{"formula": "Cu3FK2O12P3Zn", "sg": "P21/m", "xc": "r2SCAN+U", "formation energy from the elements [eV atom⁻¹]": -2.1}
{"formula": "B4Ir3Mg2Rh3", "sg": "Pm", "xc": "r²SCAN", "formation energy from the elements [eV atom⁻¹]": -0.5}
{"formula": "BiF5Zn", "sg": "P21/c", "xc": "r²SCAN", "formation energy from the elements [eV atom⁻¹]": -2.5}
{"formula": "As2Cs2LiSc", "sg": "Ibam", "xc": "r2SCAN+rVV10", "formation energy from the elements [eV atom⁻¹]": -1.0}
{"formula": "Rh5ZnZr6", "sg": "Immm", "xc": "r²SCAN", "formation energy from the elements [eV atom⁻¹]": -0.7}
{"formula": "S6Tb3Y", "sg": "R-3", "xc": "r2SCAN+rVV10", "formation energy from the elements [eV atom⁻¹]": -2.4}
{"formula": "Ca2N2Sn3Sr5", "sg": "Cmmm", "xc": "r²SCAN", "formation energy from the elements [eV atom⁻¹]": -0.8}
{"formula": "Ag2AuS4Sb", "sg": "Pmn21", "xc": "r²SCAN", "formation energy from the elements [eV atom⁻¹]": -0.1}
{"formula": "MgNpO6Sr2", "sg": "P21/c", "xc": "r²SCAN", "formation energy from the elements [eV atom⁻¹]": -3.2}
{"formula": "Ag(C6H6N4)(PF6)", "sg": "P-1", "xc": "r2SCAN+rVV10", "formation energy from the elements [eV atom⁻¹]": -0.9}
{"formula": "Ce2Hf2O7 pyrochlore", "xc": "r2SCAN+U", "formation energy from the elements [eV atom⁻¹]": -3.9}
{"formula": "Mn2Te4Ti", "sg": "C2/m", "xc": "r²SCAN", "formation energy from the elements [eV atom⁻¹]": -0.6}
{"formula": "AsBa2Cu2Sb", "sg": "P-6m2", "xc": "r2SCAN+rVV10", "formation energy from the elements [eV atom⁻¹]": -0.9}
{"formula": "Br3CsIn2", "sg": "Pmc21", "xc": "r2SCAN+rVV10", "formation energy from the elements [eV atom⁻¹]": -1.1}
{"formula": "RbSb2", "sg": "C2/m", "xc": "r2SCAN+rVV10", "formation energy from the elements [eV atom⁻¹]": -0.4}
{"formula": "C7H8N2O2", "sg": "Cc", "xc": "r2SCAN+rVV10", "formation energy from the elements [eV atom⁻¹]": -0.1}